Y5PdIn4 [P4/mmm], (101) surface, 10.3 Å film by PBEsol → specific surface energy 1.3 J/m²
(010) WPt5 surface [Cmmm], 11.7 Å film by optB88-vdW (remark: doubtful: it includes the strain energy of another functional's geometry) → specific surface energy 1.9 J/m²
(10-10) ScAl2 surface [P63/mmc], 13.8 Å film by LDA (remark: doubtful: it includes the strain energy of another functional's geometry) → specific surface energy 1.5 J/m²
Ti2Sn [P63/mmc], (10-10) surface, 16.3 Å film by r2SCAN → specific surface energy 1.8 J/m²